{"formula": "trigonal ordered Mg0.75Zn0.25O", "sg": "P3m1, No. 156", "case": "uniaxial [0001] strain of -2%", "xc": "mBJ", "computed E_g [eV]": 3.94}
{"formula": "orthorhombic Ag1 Cd1 Sr2", "sg": "Amm2, No. 38", "xc": "PET-OMAD-S (machine-learned potential)", "volume per atom [Å³/atom]": 32.3}